DFT results

1. Ni-Cu-Zn compound Ni<sub>3</sub>Cu<sub>2</sub>Zn<sub>3</sub> in Immm: DFT-r2SCAN maximum first-shell bond length around nickel 2.942 Å
2. NiWO4 in P2/c, at 2 GPa: DFT-r2SCAN maximum first-shell bond length around nickel 2.053 Å, volume strain ε<sub>V</sub> -1.110 %
3. PtCo2PdNi4 in Pmmm, +1% uniaxial strain along [100]: DFT-PBEsol maximum first-shell bond length around nickel 2.551 Å, mean strain normal to the load axis -0.371 %
4. TaVNi6 in Pmm2, +1.2% biaxial strain in the (010) plane: DFT-r2SCAN maximum first-shell bond length around nickel 2.680 Å, perpendicular strain ε<sub>⊥</sub> along the (010) normal -0.881 %
5. Ti-W-Ni-Al compound TiWNiAl<sub>5</sub> in P2, uniaxially strained by -1.5% along [010]: DFT-r2SCAN maximum first-shell bond length around nickel 2.874 Å, mean strain normal to the load axis 0.244 %
6. Ni-Al compound Ni<sub>5</sub>Al<sub>6</sub> in Immm, biaxially strained by +2% in the (001) plane: DFT-r2SCAN maximum first-shell bond length around nickel 2.939 Å, perpendicular strain ε<sub>⊥</sub> along the (001) normal -1.276 %
7. Fe-Pt-Ni compound Fe<sub>2</sub>PtNi<sub>5</sub> in Cmmm, biaxially strained by +1.5% in the (001) plane: DFT-PBEsol maximum first-shell bond length around nickel 2.667 Å, perpendicular strain ε<sub>⊥</sub> along the (001) normal -1.802 %
8. palladium nickel boride (PdNi<sub>3</sub>B<sub>2</sub>) in Fmm2: DFT-r2SCAN maximum first-shell bond length around nickel 2.212 Å
9. Ru-Pt-Pd-Ni compound Ru<sub>2</sub>PtPdNi<sub>4</sub> in Pmm2: DFT-r2SCAN maximum first-shell bond length around nickel 2.698 Å
10. Ni3AgSn2Sb in Cm, at 8 GPa: DFT-r2SCAN maximum first-shell bond length around nickel 2.748 Å, volume strain ε<sub>V</sub> -6.134 %
11. yttrium nickel sulfide (YNiS<sub>3</sub>) in Pnma: DFT-PBEsol maximum first-shell bond length around nickel 2.322 Å
12. Mn-Ni compound MnNi<sub>2</sub> in P2<sub>1</sub>/m, uniaxially strained by +3% along [100]: DFT-PBEsol maximum first-shell bond length around nickel 2.555 Å, mean strain normal to the load axis -0.808 %